Computed values

Q: What does DFT-r2SCAN give for Y$_{5}$ScAg$_{4}$ (space group P4/mmm)?
A: The nearest neighbours (Y–Ag) is 3.12 Å and the nearest neighbours (Y–Sc) is 3.47 Å.